First-principles data

Calculations on the CuF₆Ni (112̄0) surface (R3̄) (t_film = 9.7 Å) with r2SCAN+rVV10 (remark: doubtful: the run may have ended in a false, metastable or unconverged electronic or spin state) yield a magnetic moment per atom of 0.37 μ_B/atom.
Calculations on the F₆OsRb₂ (1 1 0) surface (Fm3̄m) (t_film = 12.2 Å) with HSE12 (remark: doubtful) yield a magnetic moment per atom of 0.00 μ_B/atom.